When Bi6O3GeS5 (space group Cmme, #67) (intermediate pair) is calculated with rVV10 (remark: doubtful), the M_tot per cell is 2 Bohr magnetons and the max. atomic spin moment ms is 0.325 Bohr magnetons.
We ran GGA-PBEsol on a V_P⁰ center (site 1 of 4) in ordered In0.625Ga0.375P0.5As0.5 (space group R3m, #160) (cell size N_atoms = 48) (remark: doubtful: the moment doesn't fit the electron count, so bands are partly filled on this k-mesh) and found that its M_tot per cell is 0.872 Bohr magnetons and its max. atomic spin moment ms is 0.072 Bohr magnetons.
When Al substituting for Rh in MnRh2S4 (space group I41/amd) (1 in 8) is calculated with r²SCAN, the M_tot per cell is 0.000 Bohr magnetons and the max. atomic spin moment ms is 4.199 Bohr magnetons.
When a Cu_Mn center (5-fold site) in Mn4N3 (space group I4/mmm, #139) (1-in-20 replacement) is calculated with HISS, the M_tot per cell is 2.57 Bohr magnetons and the max. atomic spin moment ms is 3.866 Bohr magnetons.